Computed values

| Formula | Functional | Conduction-band offset (second layer minus the first layer) [eV] | Valence-band offset (first layer minus the second layer) [eV] | Computed band gap of the first layer [eV] | Computed band gap of the second layer [eV] |
|---|---|---|---|---|---|
| GaAsSb (6.25% Sb)/aluminum arsenide interface, pseudomorphic on GaAs(001) | HSE06 + SOC | 0.137 | 0.701 | 1.133 | 1.971 |